Simulation summary

compound; system; functional; result
BHOC(CH3)(CHC(CH3)(O))(ads) on Co(0001); -; rev-vdW-DF2; "shortest bond from adsorbate B to surface Co 1.98 Å; shortest bond from adsorbate H to surface Co 1.69 Å; shortest bond from adsorbate C to surface Co 2.02 Å; shortest bond from adsorbate O to surface Co 1.99 Å; B-H bond length within the adsorbate 1.32 Å; B-O bond length within the adsorbate 1.37 Å"
BH3 on the bare CoSi2(111) surface, terminated by a complete Si-Co-Si trilayer; molecular adsorption, coverage 0.91 nm⁻²; r2SCAN+rVV10; "shortest bond from adsorbate B to surface Co 2.29 Å; shortest bond from adsorbate B to surface Si 2.04 Å; shortest bond from adsorbate H to surface Co 1.58 Å; largest change in B-H bond length on adsorption 0.197 Å"